Simulation summary

Within r²SCAN+rVV10, MgBe4Se5 (P21, No. 4) is found to have a magnetic moment of 0.0 μ_B/atom.